Calculated properties

a-InGaZnO4 cooled at a rate of 3 × 10¹² K/s, O atom (bonded to 1 In, 1 Ga and 1 Zn; 3.97 Å from the defect) at an O vacancy holding one H (charge +1; as H on metal; the missing O was bonded to 2 In and 1 Zn; nearest metals Zn at 2.1 Å, In at 2.1 Å, In at 2.1 Å, Ga at 3.0 Å and Zn at 3.5 Å) by LAK on r²SCAN geometries (remark: such values missed their lab check; a learned potential made the glass) => ¹⁷O C_Q 4.02 MHz